Simulation summary

rhombohedral KCa2InBr6 (R3) (keeping the KSr2InBr6 lattice) was studied in DFT-r2SCAN (remark: without LO-TO splitting), where its maximum zone-center phonon frequency (no LO-TO splitting) equals 178 cm-1.
rhombohedral Sc2SbTe (R-3m) was studied in SOGGA, where its E_f equals -1.09 eV per atom.